Simulation summary

DFT (PBE) gives Ba3SrF8 (space group Pm-3m, #221) (remark: doubtful: it includes the strain energy of another functional's geometry) a ΔH_mix relative to BaF2 (Fm-3m) and SrF2 (Fm-3m) of 11.39 meV per atom.